Computed values

With ωB97M-V//ωB97X-D3(BJ), we obtain for WF(NH₂)⁻(g) → WF⁻(g) + NH₂(g) (remark: not checked against measurements) a dissociation energy (T = 0 K) of 4.07 eV.
Calculations on an In atom (bonded to 5 O; 4.00 Å from the defect) at an O vacancy holding one H (charge -1; as H on metal; the missing O was bonded to 3 In; nearest metals In at 1.9 Å, In at 2.2 Å, In at 2.4 Å, In at 2.5 Å and Ga at 3.6 Å) in amorphous 5:1:6 indium-gallium-zinc oxide with HSE06 on r2SCAN geometries (remark: such values missed their lab check, which had only other elements; a learned potential made the glass; it may ionize in a larger cell; metals trap two of the electrons, and in HSE06 such forms are almost never as stable as charge +1; includes a lasting rearrangement of the glass) yield a C_Q (e²qQ/h) of ¹¹⁵In of -189 MHz.
With PW6B95-D3(BJ)//ωB97X-D3(BJ), we obtain for the homogeneous gas-phase silylation step SnCl₄ + Si₂H₆ → Sn(SiH₃)Cl₃ + SiH₃Cl (remark: not checked against measurements) an enthalpy barrier at 298 K with respect to the free reactants on the singlet potential energy surface of 150.2 kJ/mol.
Calculations on the reaction Si-C + H2O → Si-OH + H-C of one molecule with one Si-C bond in H-free a-SiO_xC_y with 9 at.% C (cell composition Si₄₂C₁₀O₆₄) (at one 2.05 Å Si–C bond selected for a low transition-state energy, attacked Si coordinated by 2 O and 2 C, leaving C by 4 Si at 100°, 101° and 113° to that bond) with rev-vdW-DF2 on r2SCAN+rVV10 geometries (remark: not checked against measurements; the glass is a bond-switching model) yield an insertion energy of the intact molecule from the gas phase to a site beside the bond in the empty glass of -0.39 eV.
Calculations on wurtzite AlN with Sr on 25% of the cation sites and Ti on 25% of the cation sites (stress-free, one quasi-random Al24Sr12Ti12N48 cell) with r2SCAN+rVV10 (remark: not checked against measurements) yield an a-axis lattice parameter of 3.373 Å and a c-axis lattice constant of 5.233 Å.
With hybrid DFT (HSE06), we obtain for polar orthorhombic (Pca21) HfO₂ with 6.25% Si on the cation sites, the dopants filling adjacent cation planes in turn, normal to the b axis (Hf₃₀Si₂O₆₄ cell at its equilibrium lattice parameters) (remark: not checked against measurements; the polar phase is strongly distorted) an a-axis lattice parameter of 5.254 Å, a b-axis lattice parameter of 5.030 Å and a c-axis lattice constant of 5.054 Å.
With LAK on r2SCAN geometries, we obtain for a Ga atom (neighbours O at 1.82, 1.86, 1.86 and 1.92 Å; nearest metal Ga at 3.06 Å; 2.2 Å from the defect) at an O vacancy (charge +2; the missing O was bonded to 3 Ga; nearest metals Ga at 2.0 Å, Ga at 2.1 Å, Ga at 2.2 Å, Ga at 2.9 Å and Ga at 3.5 Å) in amorphous 1:4:1 indium-gallium-zinc oxide (remark: such values missed their lab check; a learned potential made the glass; includes a lasting rearrangement of the glass) a nuclear quadrupole coupling constant C_Q of ⁷¹Ga of 28.7 MHz and an asymmetry ηQ of the quadrupole coupling tensor of 0.23.
With ωB97X-D3(BJ), we obtain for gaseous Ni(C2H4) (name: (ethylene)nickel) a Hirshfeld charge on Ni of 0.13 e and a total Hirshfeld charge of the C2H4 fragment of -0.13 e.
Calculations on the reaction O-H* + Ru(cymene)(chd) → O-Ru(chd)(cymene·H)* (Ru(cymene)(chd) = (1,3-cyclohexadiene)(p-cymene)ruthenium) on non-crystalline HfO₂ with 6.7 surface OH groups per square nanometer (in-plane cell area 1.19 nm², pressure of the gas 10 Pa) with transition-state theory on optB88-vdW//r2SCAN+rVV10 (remark: r2SCAN+rVV10 missed its lab check on sticking probabilities; a lower path may exist; one patch of a glass that a learned potential made; the product can fall back, so it assumes a further step that takes 1 s; with estimated vibrations) yield a log10 of the net turnover frequency in s⁻¹ at 150 °C, neglecting competing reactions of -15.2, a log10 of the net turnover frequency in s⁻¹ at 250 °C, neglecting competing reactions of -12.9, a log10 of the net turnover frequency in s⁻¹ at 350 °C, neglecting competing reactions of -13.2 and a log10 of the net turnover frequency in s⁻¹ at 450 °C, neglecting competing reactions of -13.6.
With HSE06-D3(BJ)//r2SCAN+rVV10, we obtain for the etch step (*N)2(*NH)SiH + HF(g) → (*N)2SiHF···*NH2 (HF adding across the Si-N back bond (to *NH)) on β-Si₃N₄(0001) with surface group densities of 6.0 nm⁻² for NH₂ and 6.0 nm⁻² for NH (1.50 nm² surface cell) (remark: not checked against measurements) an adsorption energy ΔE_ads of the unreacted species (more negative = more strongly bound) of -0.70 eV, an E(product) − E(separated reactants) of 0.11 eV and a reaction energy from separated reactants to product at the most favorable site found of 0.02 eV.
With B2GP-PLYP-D3(BJ)//ωB97X-D3(BJ), we obtain for the gas-phase dissociative electron attachment e⁻ + ZnCl2(NMe3) → ZnCl2⁻ + NMe3 (remark: not checked against measurements) a thermodynamic threshold energy at 0 K of 0.05 eV.
Calculations on the reaction HfCl4 → HfCl4* (between the inhibitors) at a full inhibitor layer of bis(dimethylamino)dimethylsilane (bound by SiMe2(NMe2)2 → SiC4H12N* + C2H6N*; 1.3 per nm²) on bare (001) face of TiSi₂ in the C54 structure (Strukturbericht notation) (in-plane cell area 1.57 nm², pressure of the gas 10 Pa) with transition-state theory on r2SCAN+rVV10 (remark: not checked against measurements; from a constrained structure, not a true saddle; the slab has a lower form; the top may be a constrained point on the way into the layer; with estimated vibrations) yield a log10 of the forward prefactor in s⁻¹ at 250 °C, with the adsorbed state as the initial state of 13.5 and a log10 of the rate constant from the adsorbed state in s⁻¹ at 250 °C of 12.4.
With transition-state theory on rev-vdW-DF2//r2SCAN+rVV10, we obtain for the reaction O-H* + HfCl4 → O-HfCl3* + HCl at a full inhibitor layer of butylphosphonic acid (bound by BuPO3H2 + OH* → PC4H10O3* + H2O; 5.4 per nm²) on non-crystalline Al₂O₃ with 7.2 surface OH groups per square nanometer (in-plane cell area 1.11 nm², pressure of the gas 10 Pa) (remark: not checked against measurements; from a constrained structure, not a true saddle; one patch of a glass that a learned potential made; the reference layer relaxed to a lower form; the slab has a lower form; with estimated vibrations) a log10 of the rate constant from the adsorbed state in s⁻¹ at 250 °C of -52.2.
With r2SCAN + T-matrix and Boltzmann transport, we obtain for the Zn interstitial in cubic boron arsenide in No. 216 (q = +2, n_def = 1 × 10²⁰ cm⁻³, no scattering by free carriers) (remark: this method missed its lab check on dopants that give free carriers) a κ_lat(200 K) of 185 W/(m·K), a κ_lat(400 K) of 108 W/(m·K) and a κ_lat(600 K) of 84.7 W/(m·K).
With rev-vdW-DF2, we obtain for Ta(NH)Br* dissociation into TaBr* + NH* on the nitrogen-terminated (101̄1) surface of ε-TaN (remark: this method missed its lab check; the saddle has no imaginary mode on a rigid slab) a transition-state energy relative to the adsorbed reactant of 0.79 eV.
Calculations on the rupture of the Si–H bond in Si(OH)F₂-H on reaction with F⁻ in aqueous medium (with 3 extra explicit water molecules and 1 M etchant, via an associative route) with ωB97M-V/C-PCM//B3LYP-D4 (remark: this method missed its lab check; no saddle was found, so a constrained structure stands in for it) yield a first transition-state free energy referenced to the reactants at infinite separation (silicon–fluorine bond formation, 25 °C) of 21.8 kJ/mol.
With PBE0-D3(BJ), we obtain for gaseous MoF2 an energy of the broken-symmetry triplet relative to the quintet of 74.5 kJ/mol.
Calculations on an O vacancy (charge +1; the missing O was bonded to 3 Ga; nearest metals Ga at 1.9 Å, Ga at 2.1 Å, Ga at 2.4 Å, Ga at 2.8 Å and Zn at 3.1 Å) in Ga-Zn-O in the amorphous phase (Ga:Zn at. ratio 2:1) with DFT (r2SCAN) (remark: not checked against measurements; a learned potential made the glass; this form is never the stable one in HSE06) yield a root-mean-square width of the entire electron spin resonance spectrum arising from indium, gallium and hydrogen hyperfine interactions of 71.8 mT, an rms width of the whole ESR spectrum from In, Ga and H hyperfine coupling with the dominant nucleus omitted of 6.4 mT and a spin delocalization (participation ratio, fraction of the ~170-atom cell) of 0.042.
Calculations on the reaction SiH2Cl2* → SiH2Cl* + Cl* on Si-terminated Mo3Si(110) with optB88-vdW//rev-vdW-DF2 (remark: not checked against measurements) yield a reaction energy with each species adsorbed separately of 0.04 eV.
Calculations on a free-standing brookite TiO₂(100) slab with 5 cation layers (indices in the a, b, c = 9.2, 5.4, 5.1 Å setting, adsorbate-free) with PBEsol on r2SCAN+rVV10 geometries (remark: not checked against measurements; these methods wrongly put other TiO2 phases below rutile) yield a total energy referenced to the bulk rutile structure (space group P42/mnm) of 316.0 meV per cation and a relative energy of the corresponding bulk phase (bulk rutile, P42/mnm, taken as zero) of -41.9 meV per cation.
With r2SCAN+rVV10, we obtain for an enolic acetylacetone molecule adsorbed on a clean Cu₂O(111) slab (0.81 intact molecules per nm²) an adsorption-induced deformation energy of the surface of 0.40 eV, a deformation energy of the adsorbate of 0.47 eV, an adsorbate-surface interaction energy relative to the deformed fragments of -2.32 eV and a nonlocal dispersion contribution to the adsorption energy of -0.34 eV.
With r2SCAN-D4//ωB97X-D3(BJ), we obtain for the gas-phase electron–RhOI collision process yielding the RhO⁺ fragment ion, a neutral I atom and 2 free electrons (remark: not checked against measurements) a thermodynamic threshold energy at 0 K of 11.36 eV.
With ωB97X-D3(BJ), we obtain for gaseous AsEt3 (name: triethylarsine) an As–C distance (center to ligand) of 1.964 Å and a ∠C–As–C of 97 deg.
With ωB97M-V//PBE0-D3(BJ), we obtain for the gas-phase reaction Hf(NMe2)3(OEt) → Hf(NMe2)3(OH) + C2H4 (remark: not checked against measurements) a 298 K reaction enthalpy of 62.0 kJ/mol, a Gibbs free energy of reaction at 298 K and 1 bar of 14 kJ/mol, a Gibbs free energy of reaction at 500 K and 1 bar of -22 kJ/mol and a Gibbs free energy of reaction at 700 K and 1 bar of -58 kJ/mol.